Task: estimate the HSE06 result for Se_S in free-standing puckered monolayer GeS (remark: the defect holds the carrier little better than the perfect sheet does; the carrier is lower when delocalised; an unsure charge correction; such values missed their lab check).
Answer: ε(+2/+1) − Ev -0.70 eV, Ec − ε(+2/+1) 3.16 eV and vacuum-referenced (+2/+1) charge transition level -6.29 eV

Task: estimate the PBEsol result for Mg/Ta co-substituted Hf₀.₅Zr₀.₅O₂ (monoclinic, P21/c) with cation fractions of 6.25% and 12.5%, respectively (stress-free, one quasi-random Hf13Zr13Ta4Mg2O64 cell) (remark: not checked against measurements).
Answer: ΔE relative to the polar Pca2_1 phase -67.5 meV per formula unit

Q: What does r2SCAN give for an O atom (bonded to 1 In, 1 Ga and 1 Zn; 2.55 Å from the defect) at interstitial H (charge -1; as a hydroxyl; nearest metals In at 2.5 Å, Zn at 2.6 Å, In at 2.7 Å, In at 2.7 Å and Zn at 2.8 Å) in amorphous InGaZnO_x (In/Ga/Zn molar ratio 1/2/1) (remark: not checked against measurements; a learned potential made the glass; it may ionize in a larger cell; metals trap two of the electrons, and in HSE06 such forms are almost never as stable as charge +1; includes a lasting rearrangement of the glass; without the cell's charged background, about 0.2 eV higher per unit of positive charge; with the core hole its sign may differ)?
A: The initial-state contribution to the O 1s binding energy shift from the average over O atoms in the defect-free film is -0.30 eV and the defect-induced initial-state shift in the O 1s binding energy of the same atom is -0.35 eV.

Q: What does PBEsol give for an individual Al ad-atom on Al(111) whose topmost layer has one in four atoms replaced by Cu (remark: not checked against measurements; the added element's arrangement is assumed)?
A: The surface migration energy by the hopping mechanism, easiest direction is 0.815 eV and the adatom–substrate atom exchange barrier is 0.338 eV.

Q: What does LAK on r²SCAN geometries give for an In atom (bonded to 6 O; 2.42 Å from the defect) at interstitial H (charge +1; as a hydroxyl; nearest metals In at 2.4 Å, In at 2.6 Å, Ga at 2.8 Å, In at 2.8 Å and In at 3.0 Å) in amorphous ternary oxide containing indium and gallium in a mole ratio of 3 to 1 (remark: such values missed their lab check, which had only other elements; a learned potential made the glass; includes a lasting rearrangement of the glass)?
A: The quadrupole coupling constant C_Q of ¹¹⁵In is -165 MHz.

Task: estimate the RPBE//rev-vdW-DF2 result for the elementary step HI_ad → H_ad + I_ad on the Mo(110) surface in the presence of 4.5 coadsorbed N(CH₃)₂ per nm² (1.12 nm² cell) (remark: the layer rearranges into a higher form than its reference, and a lower one may exist; the saddle is mainly another motion than the bond's breaking; the reactant is unbound in this method, so this means little).
Answer: intrinsic activation energy of the surface step, from the adsorbed reactant 0.29 eV

Task: estimate the ωB97M-V/SMD//B3LYP-D4 result for the aqueous cleavage of the Si-H bond of Si-H at a corner of a ten-atom cage cut from silicon and capped with H, as on a (111) face (a cluster model of silicon) by HF2⁻ with NH4⁺ (3 further explicit waters, etchant at 1 mol/L, its parts already together, direct path with no adduct) (remark: this method missed its lab check).
Answer: electronic energy of the pre-reaction complex with respect to the separated reactants -20.8 kJ mol⁻¹, electronic energy of the transition state relative to the separated reactants (Si-F forms, Si-H breaks and H transfer) 79.3 kJ/mol and electronic energy of the product complex relative to the isolated reactants -42.1 kJ mol⁻¹

Task: estimate the PBEsol on HSE06 geometries result for a complex of a Sc-on-Hf substitution and a C-on-O substitution in m-hafnium oxide (charge +2, spin 1/2, on the O site with 3 Hf at a mean 2.08 Å, about C1 symmetry, nucleus: Sc with 6 O at 2.04 to 2.24 Å and 1 C at 2.65 Å, part of the defect, 2.65 Å from the atom with the most spin) (remark: transition-metal guests' couplings missed their lab check).
Answer: isotropic ⁴⁵Sc hyperfine coupling constant A_iso -3.13 MHz and ⁴⁵Sc dipolar hyperfine coupling constant T (A∥ = a_iso + 2T) -0.75 MHz

Q: What does r2SCAN give for B on Al's site next to Si on Al's site in wurtzite AlN (space group P63mc) (charge 0, C1 symmetry, atom: the defect's Si, with 4 N as neighbours)?
A: The highest single-atom vibrational wavenumber with all other atoms frozen is 626 1/cm, the second-highest vibrational wavenumber from the single-atom partial Hessian (all other atoms frozen) is 533 1/cm and the lowest vibrational wavenumber from the single-atom partial Hessian (all other atoms frozen) is 526 1/cm.

Task: estimate the r²SCAN molecular dynamics result for the recoil ejection of ZnCl from the surface of reconstructed OH-terminated amorphous InGaZnO₄ after addition of HCl at 3.4 per nm² (kick along the outward normal to the group ZnCl as a whole, which has 2 Zn-O bonds to the surface and whose Zn lies 1.08 Å below the highest atom, 1.16 nm² cell at 0 K, one trajectory after a recoil of 5.227 eV, the departing fragment being the kicked atoms with any ligands that hung on them, less any that have broken away) (remark: may be off, as the trajectory didn't conserve energy well; a learned potential made the glass).
Answer: drag-back force on the escaping fragment at 227.8 fs 0.31 eV/Å

Task: estimate the rev-vdW-DF2 result for Al(C₂H₅) adsorbate on Ni₂Al₃(101̄1), Al-terminated.
Answer: sum of net atomic Bader charges over the adsorbate 0.34 e, ΔΦ upon adsorption (1 adsorbate per 1.21 nm²) 0.17 eV and highest harmonic vibrational frequency of the adsorbate 2986 1/cm

Q: What does RPBE on r²SCAN geometries give for vacancy-assisted Hf migration in niobium nitride (space group P6̄m2) (on Nb's site, paired with a vacancy of Nb) (remark: not checked against measurements)?
A: The binding energy of the solute–vacancy pair (positive values mean binding) is 0.34 eV.